With r2SCAN, we obtain for YbPbBa$_2$O$_6$ (No. 2) an energy of formation of -2.42 eV per atom.
Calculations on YTaON2 (P1) with r2SCAN+SOC yield a valence spin splitting of 7 meV, a valence spin splitting coefficient α of 0.06 eV Å, a conduction split off energy of 0.25 eV, a conduction spin splitting of 10 meV and a conduction spin splitting coefficient α of 0.22 eV Å.
With r2SCAN, we obtain for Ga$_9$Pd$_2$Sr$_3$ (No. 71) a mean Bader charge (Sr) of 1.33 e, a mean Bader charge (Pd) of -0.78 e and a mean Bader charge (Ga) of -0.27 e.
With r2SCAN, we obtain for Ga$_2$Fe$_2$LaC (No. 123) a mean spins with what they induce (Fe) of 2.04 μB.
With r2SCAN+U, we obtain for Mn$_4$LaSr$_3$O$_{12}$ (No. 229) a net moment of 0.00 μB per atom.
Calculations on C$_{13}$H$_{21}$BrMgO (No. 2) with r2SCAN+rVV10 yield a distance to the next valence band of 0.00 eV.
Calculations on Mo$_4$AlSe$_8$ (No. 216) with r2SCAN yield a mean Bader charge (Al) of 2.20 e, a mean Bader charge (Mo) of 1.05 e and a mean Bader charge (Se) of -0.80 e.
Calculations on GaCoMn$_2$ (No. 44) with r2SCAN (remark: metallic, and in good metals electrons carry most of the heat) yield a bulk over shear modulus of 1.49, a longitudinal sound speed of 5.38 km/s, a transverse sound speed of 3.20 km/s, a mean sound speed of 3.54 km/s, a Debye temperature of 448 K and a minimum lattice thermal conductivity of 1.2 W/(m K).